Relaxed structures from a DFT study of Ni on Ga's site at the Ga core of the Frank partial of vacancy type in GaAs (F-43m)

They can include metastable forms and reference structures, such as a clean host or a free molecule. Learned potentials proposed many of the starting structures, and made any amorphous part.

The defect in the dipole's cell (As308Ga307Ni, charge +1), relaxed in r2SCAN:
616
Lattice="21.3215 -21.2769 -1.8854 20.0624 21.2769 1.9412 0 0 16.0337" pbc="T T T"
Ga 28.494 -7.623 -0.061
Ga 26.451 -1.238 -0.068
As 23.957 -11.882 0.04
Ga 26.274 -11.058 0.007
As 26.258 -8.594 0.01
Ga 21.693 -7.752 0.041
As 33.032 -7.393 0.002
Ga 7.863 -6.654 0.044
As 21.706 -5.308 0.039
As 28.468 -5.187 0.004
Ga 24.002 -4.53 0.013
Ga 30.686 -4.254 0.016
As 7.914 -4.183 0.031
Ga 10.277 -3.628 -0.034
Ga 3.358 -2.968 0.031
As 24.156 -2.105 0.009
As 3.508 -0.482 0.042
As 19.121 -18.33 0.099
Ga 21.506 -17.58 0.096
As 21.586 -15.117 0.072
Ga 23.94 -14.347 0.054
Ga 16.959 -14.085 0.082
As 17.003 -11.625 0.071
Ga 19.347 -10.942 0.061
Ga 12.425 -10.41 0.081
As 19.374 -8.494 0.056
As 12.441 -7.955 0.089
Ga 14.808 -7.392 0.057
Ga 35.269 -6.199 0.079
As 14.844 -4.96 0.057
Ga 17.189 -4.327 0.06
As 35.264 -3.675 0.088
Ga 37.651 -2.829 0.062
As 17.249 -1.908 0.083
Ga 19.565 -1.175 0.062
Ga 12.704 -0.598 0.09
As 37.756 -0.338 0.053
As 30.577 0.357 0.174
As 12.602 1.735 0.867
Ga 30.037 -1.48 1.732
Ga 9.467 7.545 1.773
As 7.355 6.166 1.931
As 14.086 7.667 1.919
As 9.516 10.011 1.866
As 16.3 11.034 1.945
Ga 11.658 11.328 1.904
Ga 27.442 -14.335 2.028
As 27.419 -11.84 2.031
Ga 29.62 -10.741 2.004
As 22.818 -8.604 2.045
As 29.582 -8.283 2.015
Ga 25.119 -7.798 2.029
Ga 31.769 -7.284 2.024
As 25.1 -5.36 2.023
Ga 20.607 -4.453 2.048
Ga 27.345 -4.472 2.048
As 4.506 -3.85 2.033
As 31.667 -3.408 2.034
Ga 6.896 -3.181 2.034
Ga 34.084 -2.638 2.023
As 27.59 -2.07 1.992
As 20.713 -2.019 2.049
Ga 23.033 -1.265 2.024
As 7.178 -0.666 2.021
Ga 4.822 0.304 2.02
As 23.001 1.162 2.041
Ga 25.314 1.92 2.04
As 4.972 2.806 2.009
Ga 7.379 3.587 2.013
Ga 34.583 4.065 2.043
As 25.32 4.33 2.026
As 18.538 4.524 2.036
Ga 27.674 4.875 2.033
Ga 20.829 5.295 2.021
As 34.668 6.542 2.022
As 27.733 7.318 2.014
As 20.846 7.735 1.988
Ga 30.102 7.852 2.02
Ga 23.164 8.464 1.996
Ga 16.335 8.589 1.957
As 30.121 10.309 2.005
As 23.186 10.909 1.981
Ga 25.529 11.583 1.991
Ga 18.613 11.865 1.962
As 25.561 14.033 1.978
As 18.632 14.323 1.953
Ga 20.978 15.098 1.965
As 21.046 17.558 1.96
As 22.685 -18.415 2.106
Ga 17.967 -17.469 2.108
As 25.106 -15.168 2.064
As 18.073 -14.998 2.087
Ga 20.43 -14.275 2.079
As 20.473 -11.816 2.066
As 13.544 -11.338 2.076
Ga 22.805 -11.057 2.051
Ga 15.895 -10.715 2.076
As 15.917 -8.265 2.072
As 8.955 -7.58 2.057
Ga 18.263 -7.62 2.062
Ga 11.304 -6.972 2.064
As 18.293 -5.184 2.064
As 11.322 -4.487 2.068
Ga 13.73 -4.118 2.062
As 13.708 -1.722 2.069
Ga 16.084 -1.073 2.072
As 34.165 -0.124 2.056
Ga 38.985 0.47 2.059
Ga 31.93 1.119 2.087
As 16.258 1.32 2.083
Ga 18.528 2.093 2.054
As 32.197 3.559 2.064
Ga 13.994 5.269 2.119
As 11.572 4.741 2.533
As 12.747 1.496 3.38
As 10.845 6.879 3.655
Ni 29.09 -1.397 3.928
Ga 12.885 8.287 3.899
As 12.877 10.733 3.915
Ga 15.126 11.782 3.946
As 15.142 14.265 3.94
Ga 26.265 -11.043 4.046
As 26.268 -8.572 4.042
As 12.443 -7.944 4.045
As 33.034 -7.391 4.038
Ga 35.263 -6.182 4.014
As 28.516 -5.128 4.039
Ga 24.004 -4.553 4.047
As 35.231 -3.657 4.006
Ga 3.359 -2.971 4.029
As 24.135 -2.125 4.043
Ga 19.57 -1.17 4.04
As 3.512 -0.487 4.001
Ga 1.179 0.39 3.999
Ga 21.87 2.006 4.044
Ga 15.044 2.115 4.02
As 8.557 2.6 4.042
Ga 3.75 3.633 3.996
As 28.767 4.01 4.041
As 21.921 4.441 4.031
Ga 24.231 5.171 4.038
Ga 17.434 5.348 4.039
As 31.208 6.94 4.039
Ga 33.575 7.48 4.031
As 24.276 7.602 4
As 17.437 7.783 3.98
Ga 26.62 8.245 3.993
Ga 19.738 8.58 3.993
As 26.643 10.683 3.99
As 19.747 11.03 3.971
Ga 29.014 11.236 4.006
Ga 22.077 11.785 3.983
As 22.118 14.243 3.972
Ga 24.475 14.952 3.984
Ga 17.472 15.141 3.953
As 17.503 17.61 3.952
Ga 19.88 18.4 3.959
As 19.99 20.875 3.951
As 19.124 -18.337 4.114
Ga 21.508 -17.584 4.113
As 21.585 -15.12 4.087
Ga 23.939 -14.347 4.074
Ga 16.943 -14.106 4.089
As 23.954 -11.879 4.06
As 16.995 -11.642 4.077
Ga 19.34 -10.952 4.071
Ga 12.431 -10.398 4.065
As 19.37 -8.502 4.065
Ga 21.691 -7.76 4.055
Ga 28.493 -7.55 4.064
Ga 14.806 -7.372 4.082
Ga 7.856 -6.652 4.062
As 21.704 -5.315 4.053
As 14.836 -4.935 4.089
Ga 17.185 -4.323 4.069
As 7.899 -4.178 4.064
Ga 37.627 -2.827 4.056
As 17.252 -1.904 4.055
Ga 26.414 -1.272 4.073
Ga 12.707 -0.792 4.127
As 37.749 -0.335 4.064
Ga 8.251 0.096 4.146
As 30.646 0.282 4.05
Ga 35.435 0.586 4.07
As 26.423 1.11 4.051
As 19.567 1.261 4.083
As 35.652 3.094 4.06
As 15.17 4.51 4.079
Ga 31.129 4.491 4.077
Ga 10.267 -3.653 4.174
Ga 30.334 -3.451 4.194
Ga 11.028 3.084 4.245
As 10.354 -1.233 4.811
Ga 28.697 1.68 4.793
Ga 9.557 7.302 5.781
As 9.585 9.864 5.822
Ga 29.701 -10.685 5.946
As 7.345 6.13 5.895
As 13.99 7.536 5.929
Ga 11.658 11.32 5.914
Ga 27.491 -14.326 6.041
As 27.479 -11.815 6.03
As 29.757 -8.192 6.006
Ga 31.793 -6.69 6.013
As 31.838 -4.13 6.011
As 4.47 -3.866 6.042
As 27.842 -1.994 6.032
Ga 22.981 -1.274 6.037
Ga 4.673 0.325 6.031
As 22.958 1.153 6.042
Ga 25.243 1.891 6.037
As 4.956 2.809 5.999
As 32.161 3.382 6.045
Ga 7.379 3.581 6.016
As 25.351 4.318 6.025
Ga 27.693 4.996 6.012
Ga 20.815 5.284 6.036
As 34.647 6.511 6.039
As 27.721 7.404 6.009
As 20.859 7.727 5.994
Ga 30.106 7.875 6.035
Ga 16.249 8.521 5.973
Ga 23.174 8.464 6.002
As 30.127 10.326 6.017
As 23.188 10.907 5.989
As 16.276 10.988 5.954
Ga 25.536 11.562 6
Ga 18.592 11.843 5.969
As 25.56 14.018 5.992
As 18.621 14.307 5.96
Ga 20.97 15.089 5.972
As 21.044 17.552 5.963
As 22.701 -18.412 6.119
Ga 17.946 -17.485 6.113
As 25.136 -15.157 6.073
As 18.061 -15.009 6.096
Ga 20.419 -14.279 6.088
As 20.469 -11.817 6.076
As 13.53 -11.321 6.083
Ga 22.8 -11.05 6.065
Ga 15.89 -10.732 6.08
As 22.823 -8.594 6.06
As 15.916 -8.288 6.074
Ga 25.126 -7.776 6.052
As 8.968 -7.589 6.066
Ga 18.257 -7.628 6.07
Ga 11.352 -7.101 6.077
As 25.134 -5.33 6.053
As 18.284 -5.194 6.07
As 11.408 -4.673 6.082
Ga 20.596 -4.461 6.057
Ga 27.38 -4.394 6.059
Ga 13.742 -4.014 6.096
Ga 6.836 -3.181 6.064
Ga 34.08 -2.878 6.05
As 20.664 -2.029 6.054
As 13.855 -1.569 6.134
Ga 16.203 -1.032 6.074
As 6.928 -0.65 6.082
As 34.184 -0.3 6.063
Ga 38.991 0.46 6.071
Ga 31.961 0.827 6.077
As 16.058 1.372 6.126
Ga 18.393 2.108 6.072
Ga 34.528 4.026 6.058
As 18.51 4.535 6.063
Ga 13.896 5.082 6.063
As 12.112 3.435 6.374
As 10.385 -1.197 7.339
Ga 28.651 1.782 7.274
As 10.709 6.853 7.835
Ga 12.819 8.212 7.92
As 12.861 10.688 7.917
Ga 15.099 11.786 7.936
As 15.107 14.279 7.92
As 17.493 17.607 7.945
Ga 26.278 -11.053 8.04
As 26.279 -8.597 8.043
Ga 28.518 -7.622 8.03
As 33.037 -7.401 7.993
As 28.525 -5.22 8.03
As 7.914 -4.184 8.048
Ga 10.277 -3.628 7.983
Ga 3.354 -2.969 8.046
As 24.118 -2.118 8.033
Ga 26.398 -1.254 8.016
Ga 8.338 0.191 7.961
Ga 1.177 0.392 8.04
As 26.423 1.129 8.025
As 19.574 1.257 8.045
Ga 21.878 2.006 8.048
As 8.591 2.807 8.043
Ga 3.776 3.642 8.005
As 28.747 4.08 8.017
As 21.928 4.44 8.034
Ga 31.132 4.451 8.036
Ga 24.237 5.17 8.014
As 31.213 6.914 8.031
Ga 33.567 7.491 8.036
As 24.274 7.601 8.013
As 17.444 7.784 7.975
Ga 26.62 8.23 8.033
Ga 19.743 8.578 7.987
As 26.641 10.671 8.014
As 19.744 11.027 7.977
Ga 29.008 11.231 8.02
Ga 22.073 11.78 7.989
As 22.107 14.236 7.98
Ga 24.46 14.94 7.989
Ga 17.448 15.137 7.951
Ga 19.878 18.4 7.962
As 20.014 20.876 7.962
As 19.115 -18.342 8.116
Ga 21.501 -17.583 8.114
As 21.583 -15.121 8.09
Ga 23.939 -14.346 8.074
Ga 16.942 -14.104 8.099
As 23.962 -11.883 8.061
As 16.993 -11.64 8.088
Ga 19.337 -10.952 8.08
Ga 12.422 -10.412 8.099
As 19.367 -8.502 8.075
As 12.438 -7.957 8.107
Ga 21.686 -7.757 8.064
Ga 14.804 -7.394 8.073
Ga 7.861 -6.654 8.063
Ga 35.258 -6.232 8.05
As 21.699 -5.314 8.062
As 14.841 -4.963 8.073
Ga 23.996 -4.546 8.055
Ga 17.185 -4.328 8.076
Ga 30.557 -3.862 8.077
As 35.277 -3.714 8.053
Ga 37.644 -2.841 8.068
As 17.237 -1.909 8.093
Ga 29.514 -1.707 8.098
Ga 19.549 -1.174 8.065
Ga 12.704 -0.598 8.106
As 3.507 -0.484 8.061
As 37.737 -0.348 8.074
As 30.561 0.462 8.08
Ga 35.395 0.527 8.084
As 35.629 3.051 8.057
As 15.11 4.528 8.107
Ga 17.389 5.351 8.072
Ga 14.956 2.121 8.226
Ga 10.734 4.337 8.159
As 12.602 1.735 8.883
Ga 9.469 7.56 9.788
As 7.361 6.173 9.946
As 14.083 7.672 9.927
As 9.53 10.025 9.876
Ga 11.658 11.371 9.898
Ga 27.46 -14.305 10.043
As 27.471 -11.803 10.046
Ga 29.68 -10.643 10.017
As 29.766 -8.181 10.03
Ga 25.133 -7.773 10.044
Ga 31.886 -6.781 10.034
As 25.149 -5.325 10.047
Ga 27.405 -4.386 10.021
As 4.503 -3.851 10.048
As 27.718 -1.961 10.046
Ga 22.974 -1.255 10.027
As 7.179 -0.666 10.038
Ga 4.824 0.305 10.037
As 4.975 2.808 10.025
Ga 7.38 3.593 10.03
As 25.309 4.335 10.039
Ga 20.831 5.295 10.038
As 34.649 6.512 10.039
As 27.732 7.32 10.031
As 20.845 7.736 10.006
Ga 30.107 7.833 10.04
Ga 23.164 8.464 10.013
Ga 16.331 8.597 9.967
As 30.121 10.296 10.024
As 23.185 10.909 9.999
As 16.291 11.043 9.951
Ga 25.53 11.576 10.007
Ga 18.605 11.867 9.973
As 25.56 14.029 9.996
As 18.621 14.324 9.961
Ga 20.97 15.097 9.979
As 21.041 17.556 9.972
As 22.69 -18.413 10.12
Ga 17.947 -17.488 10.119
As 25.12 -15.157 10.079
As 18.062 -15.012 10.102
Ga 20.423 -14.281 10.095
As 20.472 -11.818 10.082
As 13.538 -11.347 10.091
Ga 22.806 -11.052 10.066
Ga 15.888 -10.723 10.091
As 22.828 -8.595 10.062
As 15.911 -8.272 10.088
As 8.955 -7.582 10.073
Ga 18.255 -7.625 10.078
Ga 11.303 -6.972 10.081
As 18.285 -5.189 10.081
As 11.321 -4.487 10.084
Ga 20.598 -4.457 10.067
As 31.916 -4.279 10.056
Ga 13.729 -4.117 10.079
Ga 6.894 -3.181 10.05
Ga 34.071 -2.911 10.06
As 20.672 -2.021 10.054
As 13.707 -1.721 10.086
Ga 16.083 -1.072 10.089
As 34.093 -0.302 10.071
Ga 38.973 0.457 10.076
Ga 31.893 0.971 10.09
As 23.004 1.17 10.052
As 16.258 1.321 10.102
Ga 25.324 1.927 10.052
Ga 18.528 2.094 10.071
As 32.163 3.453 10.067
Ga 34.543 4.028 10.057
As 18.539 4.525 10.054
Ga 27.659 4.881 10.05
Ga 13.993 5.274 10.131
As 11.571 4.745 10.547
As 12.748 1.498 11.397
As 10.846 6.886 11.668
Ga 12.883 8.299 11.905
As 12.87 10.741 11.913
As 15.13 14.264 11.945
Ga 26.265 -11.056 12.046
As 26.267 -8.598 12.045
Ga 28.495 -7.61 12.007
As 33.078 -7.465 12.034
As 28.51 -5.219 12.019
Ga 23.999 -4.55 12.047
Ga 30.527 -3.86 12.004
Ga 3.356 -2.972 12.045
As 24.048 -2.123 12.03
As 3.514 -0.488 12.016
Ga 1.181 0.39 12.013
Ga 15.043 2.12 12.037
Ga 3.757 3.642 12.011
As 21.921 4.442 12.05
Ga 33.567 7.47 12.044
As 24.275 7.603 12.019
As 17.43 7.791 11.996
Ga 26.62 8.24 12.015
Ga 19.733 8.583 12.01
As 26.643 10.68 12.009
As 19.739 11.033 11.988
Ga 29.014 11.234 12.02
Ga 15.119 11.786 11.958
Ga 22.071 11.785 11.999
As 22.11 14.243 11.988
Ga 24.469 14.95 12
Ga 17.459 15.133 11.967
As 17.503 17.601 11.961
Ga 19.877 18.396 11.973
As 19.984 20.872 11.969
As 19.123 -18.338 12.123
Ga 21.508 -17.585 12.124
As 21.584 -15.122 12.1
Ga 23.938 -14.351 12.086
Ga 16.938 -14.113 12.103
As 23.954 -11.887 12.072
As 16.991 -11.648 12.092
Ga 19.336 -10.956 12.085
Ga 12.43 -10.399 12.079
As 19.364 -8.507 12.079
As 12.442 -7.945 12.061
Ga 21.683 -7.763 12.063
Ga 14.805 -7.373 12.098
Ga 7.854 -6.651 12.077
Ga 35.276 -6.245 12.069
As 21.701 -5.321 12.067
As 14.833 -4.935 12.106
Ga 17.182 -4.324 12.086
As 7.899 -4.177 12.079
As 35.291 -3.723 12.061
Ga 37.654 -2.84 12.079
As 17.246 -1.905 12.075
Ga 26.309 -1.287 12.061
Ga 19.561 -1.168 12.06
Ga 12.71 -0.789 12.146
As 37.73 -0.347 12.078
As 30.578 0.454 12.119
Ga 35.385 0.527 12.059
As 26.42 1.102 12.063
As 19.568 1.263 12.1
Ga 21.872 2.007 12.059
As 8.558 2.602 12.058
As 35.626 3.051 12.064
As 28.741 4.054 12.083
Ga 31.125 4.429 12.096
As 15.167 4.518 12.095
Ga 24.231 5.173 12.059
Ga 17.432 5.354 12.055
As 31.211 6.898 12.055
Ga 10.266 -3.652 12.191
Ga 29.516 -1.703 12.151
Ga 8.253 0.098 12.162
Ga 11.028 3.087 12.26
As 10.356 -1.232 12.829
Ga 28.639 1.762 12.869
Ga 9.559 7.309 13.796
As 9.595 9.864 13.837
As 7.35 6.133 13.91
As 13.981 7.55 13.945
Ga 11.67 11.309 13.928
As 27.478 -11.823 14.038
Ga 29.702 -10.7 13.959
As 29.755 -8.21 13.989
Ga 25.121 -7.776 14.041
Ga 31.839 -6.787 13.99
Ga 27.386 -4.374 13.977
As 31.921 -4.232 14.009
As 27.694 -1.977 13.953
Ga 4.674 0.326 14.046
Ga 25.242 1.892 14.043
As 4.958 2.81 14.015
Ga 7.38 3.583 14.031
As 25.35 4.32 14.048
As 34.641 6.5 14.049
As 27.718 7.411 14.042
As 20.856 7.728 14.011
Ga 30.107 7.868 14.04
Ga 16.243 8.529 13.992
Ga 23.172 8.464 14.021
As 30.128 10.321 14.028
As 23.186 10.907 14.006
As 16.265 10.997 13.975
Ga 25.533 11.562 14.016
Ga 18.583 11.845 13.989
As 25.559 14.018 14.007
As 18.611 14.308 13.98
Ga 20.962 15.088 13.989
As 21.041 17.551 13.98
As 22.7 -18.41 14.133
Ga 17.965 -17.469 14.123
As 25.136 -15.159 14.087
As 18.069 -14.996 14.11
Ga 20.426 -14.273 14.101
Ga 27.491 -14.332 14.056
As 20.471 -11.813 14.09
As 13.532 -11.319 14.097
Ga 22.802 -11.049 14.073
Ga 15.892 -10.73 14.095
As 22.82 -8.593 14.067
As 15.916 -8.286 14.09
As 8.969 -7.588 14.079
Ga 18.258 -7.628 14.085
Ga 11.353 -7.101 14.094
As 25.144 -5.33 14.054
As 18.284 -5.194 14.086
As 11.408 -4.672 14.098
Ga 20.595 -4.462 14.07
Ga 13.742 -4.013 14.113
As 4.469 -3.865 14.058
Ga 6.836 -3.181 14.08
Ga 34.137 -2.901 14.078
As 20.658 -2.029 14.077
Ga 22.971 -1.272 14.059
Ga 16.207 -1.03 14.097
As 6.929 -0.65 14.098
As 34.188 -0.322 14.097
Ga 38.992 0.46 14.077
Ga 31.959 0.779 14.143
As 22.957 1.155 14.061
As 16.058 1.374 14.143
Ga 18.394 2.109 14.089
As 32.152 3.35 14.105
Ga 34.52 4.012 14.066
As 18.509 4.537 14.079
Ga 27.689 5.007 14.066
Ga 13.893 5.094 14.079
Ga 20.814 5.284 14.055
As 13.858 -1.568 14.154
As 12.114 3.44 14.388
As 10.386 -1.197 15.356
Ga 28.66 1.716 15.358
As 10.709 6.85 15.852
As 12.861 10.682 15.946
Ga 8.338 0.19 15.978
As 26.405 1.133 16.05
Ga 3.776 3.641 16.02
Ga 24.237 5.167 16.037
As 31.211 6.934 16.045
Ga 33.57 7.493 16.047
As 24.274 7.6 16.032
As 17.442 7.785 15.991
Ga 12.819 8.208 15.951
Ga 19.741 8.579 16.005
As 26.639 10.678 16.033
As 19.743 11.028 15.993
Ga 29.008 11.232 16.031
Ga 15.101 11.779 15.977
Ga 22.072 11.781 16.006
As 22.106 14.236 15.996
As 15.113 14.271 15.984
Ga 24.459 14.941 16.004
Ga 17.453 15.135 15.985
As 17.502 17.605 15.977
Ga 19.884 18.4 15.984
As 20.015 20.876 15.973
Ga 1.178 0.394 16.053
Ga 35.442 0.582 16.082
As 19.575 1.256 16.063
Ga 21.878 2.004 16.066
As 8.59 2.806 16.058
As 35.651 3.088 16.063
As 28.76 4.046 16.051
As 21.929 4.439 16.054
As 15.107 4.532 16.123
Ga 31.133 4.48 16.063
Ga 17.387 5.352 16.088
Ga 26.617 8.24 16.058
Ga 14.955 2.125 16.241
Ga 10.734 4.333 16.176
